## Hf at the symmetric [1-100] tilt grain boundary with (11-21) boundary plane in hcp Ru, solute swapped for a Ru atom 0.7 Å from the plane of the boundary, one per 0.84 nm² of boundary area
DFT-r2SCAN results
remark: this method missed its lab check
E_seg relative to a substitutional site in bulk Ru (negative if bound): -0.45 eV